Calculated properties

Crystal; Symmetry; Theory; Remark; Hole conductivity effective mass (directional harmonic mean) [m0]
Ba2SrB2O6; C2/m; r2SCAN+D3(BJ); doubtful; 1.933